Simulation summary

crystal & symmetry & system & functional & remark & result \\
\hline
orthorhombic Fe$_2$Pt$_5$Ge & No. 55 & Si substituting for Ge, on 1 of 4 sublattice sites & PBEsol+DMFT & - & largest lasting moment of a d shell in the paramagnet 2.817 μB; largest instantaneous moment of a d shell 2.956 μB \\
trigonal K$_2$BaMnV$_2$O$_8$ & No. 164 & neutral Mn-on-vanadium antisite defect, supercell of 28 atoms & B3LYP & - & computed widest gap near the Fermi level 3.359 eV; computed gap between filled and empty levels 3.359 eV; net spin moment of the cell 12 μB; largest spin moment on one atom 4.407 μB \\
monoclinic Hf$_2$TiInC & No. 10 & Sc substituting for Hf, on 1 of 12 sublattice sites & r2SCAN & - & lattice constant a 4.252 Å; lattice constant b 4.502 Å; lattice constant c 4.500 Å; mean distance from the doped site to its 2 nearest neighbours 2.236 Å; change in volume per atom 0.050 % \\
tetragonal Zr$_5$Te$_4$ & No. 87 & Sb substituting for Zr (12-fold site), on 1 of 15 sublattice sites & HSE06 & - & density of states within about 0.4 eV of the Fermi level 0.450 states/eV per atom \\
L12 Ni3Fe & Pm-3m & Ti substituting for Fe, 25% Ti & HSE06 & - & density of states within about 0.4 eV of the Fermi level 0.340 states/eV per atom; spin polarisation near the Fermi level -12.37 %; net spin moment of the cell 19.52 μB; largest spin moment on one atom 3.545 μB \\
cubic CaScZn$_4$ & No. 216 & Lu substituting for Sc, on 1 of 4 sublattice sites & HSE06 & - & substitution energy -0.03 eV \\
orthorhombic InAlBP$_3$ & No. 31 & (100) surface, t$_{film}$ = 11.1 Å & PBEsol & - & computed band gap 0.97 eV \\
cubic Ti$_4$Rh$_4$As$_3$P & No. 215 & - & PET-OMAD-S (machine-learned potential) & - & shear modulus (Hill average) 57.96 GPa; Young's modulus (Hill average) 155.8 GPa; highest zone-centre vibration of the computed cell 320.8 cm⁻¹; energy of mixing from TiRhAs and TiRhP in the F-43m structure 2.081 meV/atom; Poisson's ratio (Hill average) 0.344; longitudinal speed of sound in a polycrystal 5.764 km/s \\
orthorhombic Sc$_2$Pt$_4$AlGe & No. 38 & Ir substituting for Pt (next to 1 Al, 2 Ge, 4 Pt and 4 Sc), on 1 of 12 sublattice sites & HSE06 & - & density of states within about 0.4 eV of the Fermi level 0.257 states/eV per atom \\
tetragonal HfZr$_2$C$_3$ & No. 139 & (110) surface, t$_{film}$ = 9.3 Å & HSE06 & - & work function 4.05 eV \\
NbCr$_2$Se$_6$ & - & neutral Se-site vacancy (next to 2 Cr and 1 Nb) in a sheet, supercell of 27 atoms & LDA & doubtful: the result may have an error that comes from the set-up or the analysis & work function 5.29 eV \\
RbSrCl2Br & P4/mbm & (100) surface, 11.4 Å film & SCAN & doubtful: it includes the strain energy of another functional's geometry & surface energy 0.27 J/m² \\
ferroelectric lithium metatantalate & - & Co substituting for Ta, on 1 of 8 sublattice sites & r2SCAN & - & net spin moment of the cell 4 μB; largest spin moment on one atom 2.543 μB \\
CoSeBr & P-1 & P substituting for Se, 1 in 12 & r²SCANh & - & computed widest gap near the Fermi level 1.642 eV; computed gap between filled and empty levels 1.642 eV; net spin moment of the cell 1 μB; largest spin moment on one atom 0.582 μB \\
monoclinic Ba$_3$Zn$_2$Sn$_3$Pb & No. 8 & - & r2SCAN & - & volume 33.3 Å³ per atom \\
CdHg2STe2 & Cm & Zn substituting for Cd, 1 in 6 & TM & doubtful: it includes the strain energy of another functional's geometry & substitution energy -0.09 eV \\